Computed values

Compound	Space group	Case	Theory	Remark	Result
Ge vacancy near the relaxed Si0.25Ge0.75(001)/SiO2 interface	-	9.0 Å into the Si0.25Ge0.75 from interface 2, at a site bonded to 3 Ge + 1 Si	TASK	one site in one model; a nearby site is lower; a lower state of another sort isn't counted; the same calculation in HSE06 missed its lab check	thermodynamic charge-state transition energy (0/-1) from the valence band top of Si0.25Ge0.75 0.05 eV
amorphous In-Ga-O with In:Ga = 1:5	-	Ga atom (bonded to 4 O; 3.48 Å from the defect) at interstitial H (charge -1; as H on metal; nearest metals Ga at 1.5 Å, Ga at 2.7 Å, Ga at 2.9 Å, In at 3.2 Å and Ga at 3.3 Å)	DFT (r2SCAN)	not checked against measurements; a learned potential made the glass; usually not the lowest form at this charge; includes a lasting rearrangement of the glass; without the cell's charged background, about 0.2 eV higher per unit of positive charge; with the core hole its sign may differ	Ga 1s binding energy shift in the initial-state approximation, relative to the Ga mean in the pristine film 0.19 eV; Ga 1s binding energy shift in the initial-state approximation, relative to the same atom without the defect 0.32 eV
silicon (Si)	-	Se-Se pair (Se(Si)–Se(Si)), charge +1, spin 1/2, about D3d symmetry, nucleus: Si with 4 Si at 2.35 to 2.36 Å, 5.86 Å from the atom with the most spin, mean of 12 alike	r2SCAN on HSE06 geometries	probably depends on the cell's size; sensitive to the k-mesh; the isotropic part lacks core polarization	Si-29 contact hyperfine constant -9.80 MHz; anisotropic ²⁹Si hyperfine constant b (A∥ = a + 2b) -0.39 MHz
interstitial Ni in amorphous La2O3	-	charge +3, Fermi level at mid-gap, mean over cells' lowest sites	HSE06 on r2SCAN geometries	not checked against measurements; a learned potential made the glass; the glass settled further in some cells	solution energy relative to a free nickel atom -2.23 eV
indium phosphide (InP)	-	H-vacancy pair (H(i)–V(P)), charge 0, C2v symmetry	DFT (r2SCAN)	the cell may be too small; may depend on the cell's size and k-points	⟨d(H–In)⟩ over 2 In neighbors of the defect H 2.005 Å; total spin magnetic moment 0 μ_B
wurtzite ZnO with Ce on 2.08% of the cation sites and compensating vacancies on 2.08% of the cation sites	-	stress-free, one quasi-random Zn46CeO48 cell, single domain	r2SCAN+rVV10	not checked against measurements	elastic tensor component C11 187 GPa; elastic tensor component C12 117 GPa; elastic tensor component C13 104 GPa; elastic tensor component C33 210 GPa; elastic tensor component C44 32 GPa
(2×1)-reconstructed Si0.5Ge0.5(100) surface with each dimer atom terminated by one hydrogen atom	-	etch step (*Ge)2(*GeH)SiF + HF(g) + H2O(g) → (*Ge)(*GeH)SiF2 + *GeH + H2O(g) (HF breaking the Si-Ge back bond, with H2O as the proton's relay), at the Si that starts bonded to F at 1.61, Ge at 2.38, Ge at 2.39 and Ge at 2.45 Å, whose 2.39 Å bond breaks, 1.22 nm² cell	HSE06-D3(BJ)//r2SCAN+rVV10	r2SCAN+rVV10 missed its lab check on barriers; a higher saddle may lie on the way; one random arrangement of the alloy; the saddle covers only a later part of the step; the saddle covers only part of the step	reverse barrier from the adsorbed products 1.26 eV
amorphous In-Ga-Zn oxide (In:Ga:Zn = 2:1:2)	-	O atom (bonded to 2 Ga and 1 Zn; 2.67 Å from the defect) at an O vacancy (charge 0; the missing O was bonded to 1 In, 1 Ga and 1 Zn; nearest metals Ga at 1.6 Å, In at 1.6 Å, Zn at 2.0 Å, In at 3.3 Å and Zn at 3.4 Å)	LAK on r2SCAN geometries	such values missed their lab check; a learned potential made the glass	¹⁷O quadrupole coupling constant (C_Q) 3.98 MHz
third transition state in the aqueous cleavage of the Sn-O bond of SnF3-OSi(OH)3 (a cluster model of a silicate of Sn) by HF	-	3 further explicit waters, etchant at 1 mol/L, a path on which the metal first binds the new group; at this point: Sn-O breaks	ωB97M-V/SMD//B3LYP-D4	-	Sn-O Wiberg bond order (bond to the leaving group) 0.10; intrinsic atomic orbital (IAO) charge on the Sn center 2.12 e; leaving O atom charge (IAO) -0.88 e
O vacancy near the interface of Hf0.5Zr0.5O2/SiO2 on Si(001)	-	2.2 Å into the amorphous SiO2 from interface 4, the lower (001) face of Si against SiO2, at a site bonded to 2 Si	TASK	one site in one model; one charge is only metastable; a nearby site is lower; a lower state of another sort isn't counted; the same calculation in HSE06 missed its lab check	thermodynamic transition level ε(+2/+1) relative to the Si valence band maximum -0.84 eV
amorphous In-Zn-O with In:Zn = 2:1	-	In atom (bonded to 5 O; 3.43 Å from the defect) at an O vacancy (charge +2; the missing O was bonded to 3 In; nearest metals In at 2.4 Å, In at 2.5 Å, Zn at 2.8 Å, In at 3.2 Å and In at 3.4 Å)	HSE06 on r2SCAN geometries	such values missed their lab check, which had only other elements; a learned potential made the glass	C_Q(¹¹⁵In) 96 MHz
monoclinic hafnium oxide	P21/c, #14	As-on-O substitution, on the 4e site with 3 Hf + 1 O neighbours at a mean 2.19 Å	DFT (r2SCAN)	-	Bader charge of the As atom in charge state -3 -1.49 e
hydroxyl-covered hexagonal La2O3(0001) bearing 10.0 OH groups per square nanometer	-	surface O atom (bonded to H and 2 La, and to Al of the adsorbate; donating an H bond to O; 0.1 Å above the adsorbate-free surface's top heavy atom) beside the adsorbed product of the step O-H* + AlMe2(OiPr) → O-AlMe(OiPr)* + CH4, coverage 0.83 per nm²	HSE06 ΔSCF on r2SCAN+rVV10 geometries	its lab check passed, but had no case like this; one of several forms of this termination; the surface is metastable, as it has a lower form; the substrate's O line converged slowly; the product may have lower forms; a little less sure, as it converged slowly	oxygen 1s core-electron binding energy shift (ΔCEBE) from the same level in the substrate 3.13 eV
additional Ar atom in a-WSi2	-	in one cell, at the highest saddle of the easiest endless path, with nearby atoms Si 2.39, W 2.39, Si 2.80 Å away, without zero-point energy	PBEsol on rescaled r2SCAN geometries	not checked against measurements; a site's energy may be too low, if the glass itself settled; a cell of the glass isn't fully settled; the settled glass's own saddles weren't calculated, which makes the barrier unsure; a most stable site has a host atom moved to another place, and a lower one may have been missed; the chain of hops may not join up in DFT; for H in metallic glasses such barriers are mostly above the measured ones; a learned potential made the glass	diffusion energy barrier 4.55 eV
α-quartz SiO2	P3221	Zr on Si's site next to interstitial K, in its lowest form at each charge	DFT (r2SCAN)	depends on the cell's size; not checked against measurements	relaxation volume (charge state +1, electron reservoir at the VBM) 49.4 Å^3; Ω_rel for q = +1 with EF at the conduction-band minimum 64.3 Å^3; slope of defect formation energy vs. (001) biaxial tensile strain, charge state +1, Fermi level at VBM -221 meV/%; strain derivative of the defect formation energy for uniaxial stress along [100] (tensile strain positive), charge state +1, EF at the VBM, minimum over defect orientations -138 meV/%; max. dE_f/dε over orientations (uniaxial stress ∥ [100], tensile ε > 0, q = +1, EF = E_VBM) -5 meV/%
BPSG oxide with atomic ratios B/Si = 3/14 and P/Si = 2/14 (simulation cell Si28B6P4O75)	-	reaction Si-O + HCl → Si-Cl + H-O of one molecule with one Si-O bond, at one 1.62 Å bond picked for a low transition state, with the attacked Si bonded to 4 O, and the leaving O to 2 Si at an angle of 137° to the bond	PBE0-D3(BJ) on r2SCAN+rVV10 geometries	the glass is a bond-switching model	computed HOMO–LUMO gap at Γ of the initial molecule-free cell 7.73 eV; computed supercell band gap at Γ with the unreacted molecule nearby 7.55 eV; computed zone-center band gap of the reacted supercell 7.77 eV
MgAl2O4 in the amorphous state	-	reaction Al-O + HF → Al-F + H-O of one molecule with one Al-O bond, at one 1.84 Å bond picked for a low transition state, with the attacked Al bonded to 5 O, and the leaving O to 2 Al and 1 Mg at angles of 94° and 141° to the bond	r2SCAN on r2SCAN+rVV10 geometries	the same calculation in r2SCAN+rVV10 missed its lab check on reaction energies; a learned potential made the glass; other bonds change too; the search is unsure in glasses with a metal; the attacked bond doesn't fully break	net reaction energy E_rxn (reference: molecule in vacuum and empty glass matrix, negative values favorable) -1.22 eV
transformation of HF plus SiF2(OH)(GeH3) into SiF3(OH) plus GeH4 under aqueous conditions	-	undissociated molecules at 1 mol/L in pure water, no explicit solvent	PBE0-D3(BJ)/SMD//B3LYP-D4	checked against only a few measurements; the continuum hydrates HF too weakly	Gibbs free energy of reaction at 25 °C -114.1 kJ/mol
the reaction Al(acac)(CH3)2* → Al(CH3)2* + acac* on Cu(111)	-	acac: acetylacetonate	optB88-vdW//rev-vdW-DF2	the same calculation in rev-vdW-DF2 missed its lab check; DFT didn't follow the whole path; the top lies below the separated reactants or products	reaction barrier measured from the adsorbed reactant 1.56 eV; apparent activation energy relative to the gas-phase reactant 0.66 eV
4H-SiC	P63mc	B on Si's site next to Cl on C's site, 4H polytype, charge +2, on the Si site with 4 C at 1.88 to 1.89 Å and the C site with 4 Si at 1.88 to 1.90 Å, atom: C with 1 B at 1.64 Å and 3 Si at 1.90 to 1.93 Å, 1.6 Å from the defect	HSE06 ΔSCF on r2SCAN geometries	such values missed their lab check	C 1s XPS chemical shift vs. the equivalent site in the defect-free crystal 0.86 eV; C 1s core-level shift with respect to the site-averaged pristine bulk value 0.83 eV
the reaction SiHCl2* → SiHCl* + Cl* on Rh(100)	-	-	harmonic transition-state theory on r2SCAN+rVV10//rev-vdW-DF2	the same calculation in rev-vdW-DF2 missed its lab check on barriers; further bonds break past the saddle	log10(kf/s⁻¹) at 200 °C 12.3; log10(kf/s⁻¹) at 300 °C 12.3; log10(kf/s⁻¹) at 400 °C 12.3; log10 of the reverse reaction rate per site in s⁻¹ at unit coverages and 300 °C 3.6
one Sc atom on a free-standing 1H-WSe2 sheet missing one complete WSe_6 trigonal prism	-	-	rev-vdW-DF2 on r2SCAN+rVV10 geometries	not checked against measurements; the empty opening is metastable; leaving the opening costs more	through-plane migration barrier across the sheet from the deepest site 0.43 eV
decomposition of chemisorbed or physisorbed CH2CCHCO to surface-bound CHCCHCO and H on Al/Ru-terminated RuAl(110)	-	-	rev-vdW-DF2	-	TS C···H distance (bond cleavage) 1.47 Å; modulus of the imaginary harmonic frequency of the transition structure on a rigid slab 754 cm^-1; Q_ads^TS (Bader, net) -1.79 e; zero-point vibrational energy correction to the forward reaction barrier -0.10 eV
carbon (C)	Fd-3m, #227	substitutional Mn dopant, charge 0, spin 1/2, about D2d symmetry	PBEsol on HSE06 geometries	-	combined contribution of all carbon atoms to the net spin magnetisation 0.04 electrons; combined contribution of all manganese atoms to the net spin magnetisation 0.96 electrons